Simulation summary

VWPd (space group P4/nmm, No. 129)
functional: HSE06
N(E) within ~0.4 eV of E_F: 0.530 states/eV per atom

V9Mo2 (space group C2/m, No. 12)
functional: WC
N(E) within ~0.4 eV of E_F: 1.352 states/eV per atom

Y4P3Se (space group I4/mmm, No. 139)
functional: r2SCAN-L
N(E) within ~0.4 eV of E_F: 0.232 states/eV per atom

ZrRu6P4 (space group P-6m2, No. 187), neutral Ru vacancy (4-fold site), 33-atom cell
functional: AM05
N(E) within ~0.4 eV of E_F: 0.469 states/eV per atom

Hf6Ir5Rh (space group P-1, No. 2), neutral Ir vacancy (next to 7 Hf and 4 Ir), 24-atom cell
functional: LDA
N(E) within ~0.4 eV of E_F: 0.505 states/eV per atom

NbPdGe (space group P-62m, No. 189), neutral interstitial H, 27-atom cell
functional: HSE06
N(E) within ~0.4 eV of E_F: 0.497 states/eV per atom

ScTa3Nb5 (space group Imm2, No. 44)
functional: PBEsol
N(E) within ~0.4 eV of E_F: 1.358 states/eV per atom
alloy formation enthalpy from the I4/mmm parent compounds ScNb8 and ScTa8: 0.514 meV per atom

Pd4AgO8 (space group C2/m, No. 12), N-for-O substitution (site 2 of 3), 1 in 16
functional: PBEsol
N(E) within ~0.4 eV of E_F: 0.378 states/eV per atom

Ru3IrCu2Al6 (space group P4mm, No. 99), neutral antisite Ru on the Al sublattice (site 4 of 6), 48-atom cell
functional: r2SCAN+SOC
N(E) within ~0.4 eV of E_F: 0.474 states/eV per atom

Ba6Mg2In (space group Fmmm), neutral Ba vacancy (next to 9 Ba, 2 In and 2 Mg), 27-atom cell
functional: r2SCAN+SOC
N(E) within ~0.4 eV of E_F: 1.064 states/eV per atom

Zr6C2N (space group P-31m), Nb substituting for Zr, 1 in 18
functional: PBEsol
N(E) within ~0.4 eV of E_F: 0.837 states/eV per atom

MgLaCu2Si2 (space group C2/m), neutral Mg-on-Si antisite, 24-atom cell
functional: LDA
N(E) within ~0.4 eV of E_F: 0.328 states/eV per atom

LaZnC (space group C2/m, No. 12), Au-for-Zn substitution, 1 in 8
functional: r2SCAN+SOC
N(E) within ~0.4 eV of E_F: 0.660 states/eV per atom

Sc3NiIn2 (space group P4/mmm, No. 123)
functional: r²SCAN
N(E) within ~0.4 eV of E_F: 0.574 states/eV per atom
spin polarization near the Fermi level: 10.19 %
maximum site-projected spin moment: 0.385 μ_B

TiSi3TaC5 (space group P3m1, No. 156), B-for-C substitution (site 2 of 5), 1 in 20
functional: HLE17
N(E) within ~0.4 eV of E_F: 0.206 states/eV per atom

BaCaIrGa (space group R3m, No. 160)
functional: r2SCAN+SOC
N(E) within ~0.4 eV of E_F: 0.775 states/eV per atom

WMo8 (space group I4/mmm), neutral W-on-Mo antisite (next to 6 Mo and 2 W), 27-atom cell
functional: PBEsol
N(E) within ~0.4 eV of E_F: 0.626 states/eV per atom

HfSnTe4 (space group P3m1, No. 156), In-for-Sn substitution, 1 in 4
functional: v2-sregTM
N(E) within ~0.4 eV of E_F: 0.341 states/eV per atom

TaW3Mo4 (space group Pmmm), neutral W vacancy (site 1 of 2), 32-atom cell
functional: LDA
N(E) within ~0.4 eV of E_F: 0.603 states/eV per atom

Y2PtZn3 (space group Pmm2, No. 25), neutral Zn vacancy (next to 1 Pt and 2 Zn), 24-atom cell
functional: HSE06
N(E) within ~0.4 eV of E_F: 0.542 states/eV per atom

Ca2Rh4Sn3Sb (space group P-4m2, No. 115), neutral Rh vacancy (site 3 of 3), 30-atom cell
functional: HSE06
N(E) within ~0.4 eV of E_F: 0.377 states/eV per atom

PtNi5Al6 (space group P4/mmm, No. 123), neutral Al vacancy (site 3 of 3), 48-atom cell
functional: HLE17
N(E) within ~0.4 eV of E_F: 0.366 states/eV per atom

Zr2Pd4ZnAl (space group P-3m1), neutral Zn vacancy, 72-atom cell
functional: PBEsol
N(E) within ~0.4 eV of E_F: 0.570 states/eV per atom

TaWMo14 (space group P4/mmm, No. 123)
functional: PBEsol
N(E) within ~0.4 eV of E_F: 0.594 states/eV per atom

Zr2FeSi2 (space group C2/m, No. 12)
functional: r2SCAN+rVV10
N(E) within ~0.4 eV of E_F: 0.548 states/eV per atom

Ag5Al4 (space group I4/mmm)
functional: r²SCAN
N(E) within ~0.4 eV of E_F: 0.248 states/eV per atom

Pd4Cu3Ga (space group I4/mmm, No. 139)
functional: PBEsol
N(E) within ~0.4 eV of E_F: 0.274 states/eV per atom

Ta3Nb4CN6 (space group P3m1, No. 156)
functional: WC
N(E) within ~0.4 eV of E_F: 0.273 states/eV per atom

discandium carbide (space group P-3m1, No. 164), Ir-for-Sc substitution, 1 in 18
functional: r²SCAN
N(E) within ~0.4 eV of E_F: 0.596 states/eV per atom

Zr8ZnN4 (space group P-1, No. 2), neutral Zr vacancy (site 2 of 2), 26-atom cell
functional: r²SCAN
N(E) within ~0.4 eV of E_F: 0.571 states/eV per atom

Nb2V2CN3 (space group P3m1), neutral N interstitial, 32-atom cell
functional: HSE06
N(E) within ~0.4 eV of E_F: 0.259 states/eV per atom

TaTiCoRu5 (space group Pm)
functional: PBEsol
N(E) within ~0.4 eV of E_F: 1.157 states/eV per atom
ω_max(Γ) of the simulation cell: 240.8 cm^-1
alloy formation enthalpy from the Pmm2 parent compounds TaTiCo6 and TaTiRu6: 15.12 meV per atom